Computed values

| Crystal | Symmetry | Functional | Result |
|---|---|---|---|
| GaBiO3 | Pmc21, No. 26 | r²SCAN | powder SHG coefficient 4.20 pm/V; maximum SHG coefficient d for parallel pump and harmonic polarizations 6.88 pm/V; nonlinear optical Miller delta δ_M 0.059 pm/V |
| LT-PtTiGe | - | r²SCAN | powder SHG coefficient 11.0 pm/V; maximum SHG coefficient d for parallel pump and harmonic polarizations 15.0 pm/V; refractive index n 4.177; nonlinear optical Miller delta δ_M 0.002 pm/V |
| ordered InSe0.75S0.25 | P63mc, No. 186 | r²SCAN | powder SHG coefficient 4.74 pm/V; maximum SHG coefficient d for parallel pump and harmonic polarizations 5.60 pm/V; nonlinear optical Miller delta δ_M 0.023 pm/V |
| CrBa3O6 | Cmc21, No. 36 | r²SCAN | powder SHG coefficient 18.2 pm/V; maximum SHG coefficient d for parallel pump and harmonic polarizations 38.8 pm/V; nonlinear optical Miller delta δ_M 0.682 pm/V |